Computed values

phosphorus at the coincidence-lattice interface of iridium (111) with the nitrogen-terminated (0001) face of WC-type TaN, interfacial solute density of one atom per 1.02 nm², 16:13 surface cells in coincidence at 13.9°, TaN side strained by 2.7% and 2.7%; PBEsol (remark: not checked against measurements; an idealized interface, with no sites tried inside the TaN); solute segregation energy to the lowest-energy site from a substitutional site in bulk Ir (negative if bound) -2.42 eV